Calculated properties

C3 Nb1 Zr2 (Immm) / PET-MAD-S 1.6 (machine-learned potential) / ΔH_mix relative to ZrC (Fm3̄m) and NbC (Fm3̄m): -13.85 meV atom⁻¹